Computed values

Formula	Symmetry	Method	Calculated E<sub>gap</sub> [eV]
YHfTaO<sub>6</sub>	No. 102	DD-r2SCANH	5.9